{"formula": "L12 ZnPt3", "sg": "Pm-3m", "xc": "PBEsol", "lowest optical phonon at the zone centre (negative if imaginary) [cm⁻¹]": 112.0}
{"formula": "MnSnNi10", "sg": "C2/m", "xc": "r2SCAN+rVV10", "energy of formation [eV per atom]": -0.09}
{"formula": "rhombohedral In₃Ga₂P₄Sb", "sg": "No. 160", "case": "+1.6% isotropic strain within the (0001) plane", "xc": "PET-OMAD-S (machine-learned potential)", "lowest optical phonon at the zone centre (negative if imaginary) [cm⁻¹]": 29.95}
{"formula": "tetragonal La₃Ga₂", "sg": "No. 139", "xc": "r2SCAN", "remark": "without LO-TO splitting", "top optical phonon [cm⁻¹]": 126}